DFT results

* TiMoN(110) slab (space group I4_1md), d_slab = 4.4 Å: r²SCAN surface energy 2.86 J/m2
* NiCdSb4(001) slab (space group P2_1/c), d_slab = 13.3 Å: PET-OMat-S (machine-learned potential) surface energy 0.29 J/m2